Q: What does optB88-vdW//r²SCAN+rVV10 give for the reaction MoCl5 → MoCl4* + Cl* at a full inhibitor layer of aniline (bound by aniline + OH* → C6H6N* + H2O; 2.7 per nm²) on amorphous MoO3 with 4.1 OH per nm² (a model of molybdenum's native oxide) (1.46 nm² cell) (remark: not checked against measurements; one patch of a glass that a learned potential made)?
A: The reaction energy before product desorption, relative to the separated reactants is -1.14 eV.

Q: What does r²SCAN + harmonic transition-state theory give for a Si dangling bond (three Si back-bonds) near the interface of SiO₂ on Si₀.₇₅Ge₀.₂₅(001) coherently strained to Si (0.8 Å into the Si0.75Ge0.25 from interface 2, total charge +1, reaction: Si-H + H on an anion → bare Si + H2) (remark: one path at one site in one model; the H2 is bound to the site; the reactants have a lower arrangement; only H's modes are counted; no tunnelling; the same calculation in HSE06 missed its lab check)?
A: The factor by which the forward reaction is faster with hydrogen than with deuterium at 125 °C is 2.9 and the factor by which the forward reaction is faster with hydrogen than with deuterium at 400 °C is 2.0.

Task: estimate the DFT (LDA) result for tetragonal (P42/nmc) ZrO₂ co-doped with Al on 12.5% and Ti on 6.25% of the cation sites, with compensating vacancies on 3.12% of the O sites (unstressed, disorder represented by a single Zr₂₆Al₄Ti₂O₆₂ quasirandom cell) (remark: the same calculation in r2SCAN+rVV10 missed its lab check).
Answer: mean static dielectric constant at fixed strain 33.4, smallest principal component of the clamped static dielectric tensor 22.5, ε2^S (static, ε1^S ≤ ε2^S ≤ ε3^S, principal values) 37.2 and largest principal static relative permittivity ε^S 40.5

Q: What does harmonic transition-state theory on optB88-vdW//rev-vdW-DF2 give for CH₃CH₂CH₂CH₃* → CH₃CH₂CH₂CH₂* + H* on the Al-terminated θ-CuAl₂(001) surface (remark: the same calculation in rev-vdW-DF2 missed its lab check on barriers)?
A: The log10(kf/s⁻¹) at 200 °C is -2.4, the log10(kf/s⁻¹) at 300 °C is 0.1, the log10(kf/s⁻¹) at 400 °C is 1.9, the 300 °C reverse rate constant per site at unit coverages, log10(k/s⁻¹) is 1.8 and the log10 of the reaction probability per gas-surface collision at 300 °C is -11.7.

Q: What does transition-state theory on rev-vdW-DF2//r²SCAN+rVV10 give for the reaction O-H* + HfCl4 → O-HfCl3* + HCl (first ligand exchange) on hydroxylated monoclinic ZrO2(-111), with 4.5 bridging OH per nm² (1.33 nm² cell) (remark: r2SCAN+rVV10 missed its lab check on barriers; a more strongly bound state lies off this path; the products lie above the transition state)?
A: The log10 of the rate constant in s⁻¹ from the adsorbed state at 100 °C is 1.2, the log10 of the rate constant in s⁻¹ from the adsorbed state at 200 °C is 3.6, the log10 of the rate constant in s⁻¹ from the adsorbed state at 300 °C is 5.1 and the log10 of the rate constant in s⁻¹ from the adsorbed state at 400 °C is 6.1.

Task: estimate the DFT (r2SCAN) result for migration of the Ga interstitial in α-quartz SiO₂ (P3₂21, #154) (path: the lowest for long-range travel along one line, charge +3) (remark: a rival form or path lies close; not checked against measurements).
Answer: lowest principal component of the activation elastic dipole tensor, transition state minus the orientation average of the ground state (positive if the crystal expands) -4.2 eV, intermediate principal component of the activation elastic dipole, saddle point minus orientation-averaged ground state (positive if it expands the crystal) -2.3 eV and highest principal value of the activation elastic dipole tensor (saddle point minus orientation-averaged ground state, positive for expansion) 3.2 eV

Task: estimate the DFT (r2SCAN) result for interstitial Sc in ScAl (Pm-3m) (having pushed one Al off its site) (remark: may depend on the cell's size; it's magnetic in only some functionals).
Answer: Ω_rel (supercell size: 216 sites) 42.8 Å³, separation between the defect atom and its nearest Al neighbour 2.87 Å and local magnetic moment of the Sc defect atom, positive when parallel to the cell's total moment 0.54 Bohr magnetons

Task: estimate the r²SCAN+rVV10 result for a surface Si atom (bonded to 4 Ni and Si, and to N of the adsorbate; level with the adsorbate-free surface's top heavy atom) beside intact adsorbed N2O on clean NiSi(010) surface (indexed in Pnma with b as the shortest axis) (adsorption density 0.89 nm⁻²) (remark: the thin slab distorts; the surface is metastable, as it has a lower form; at best metastable, as a reacted form is lower; a bond of the surface opens).
Answer: Si-Ni bond length (min) 2.24 Å, length of the longest silicon–nickel bond 2.49 Å, length of the Si–Si bond 2.50 Å and distance from surface Si to the bonded N atom of the adsorbate 1.86 Å